Formula	Case	Theory	Remark	Result
clean rutile SnO2 (110) surface	ordered monolayer of the thiol C6H5F9S (R-SH → RS* + H*, R = 1H,1H,2H,2H-perfluorohexyl, H* on a surface anion), packing density 3.11 molecules/nm², 2 per supercell	BEEF-vdW on rev-vdW-DF2 geometries	this kind of calculation missed its lab check; sensitive to the slab's thickness; such changes were mostly too negative	work function shift relative to the uncoated surface, from the vacuum potential step in the absence of band bending 0.14 eV
bare Pt(111)	ordered monolayer of the phosphonic acid C11H25O4P (R-PO(OH)2 → RPO3H* + ½ H2, R = 11-hydroxyundecyl), 3.75 molecules per nm², 1 per cell	optB88-vdW on rev-vdW-DF2 geometries	this kind of calculation missed its lab check; such changes were mostly too negative; noisy by about 0.05 eV	ΔΦ -1.30 eV